Computed values

We ran r2SCAN meta-GGA on the K-Pt-Bi compound K<sub>2</sub>Pt<sub>2</sub>Bi in Immm and found that its E<sub>f</sub> is -0.27 eV atom⁻¹.